DFT results

Task: estimate the HSE06 result for a platinum interstitial defect (Pt_i) in zinc-blende ZnSe (remark: a lower state may be missing; a charge may not be stable; this method missed its lab check on levels).
Answer: 0–0 transition energy for electron capture starting from charge state +1 1.86 eV, reorganization energy for electron capture by the q = +1 defect 0.29 eV, mean phonon energy ħω for electron capture at q = +1 27 meV, lower bound on the HR factor for electron capture at charge +1 10.9, classical electron capture barrier for charge state +1 2.15 eV and Eem (radiative e⁻ capture, initial charge +1) 1.57 eV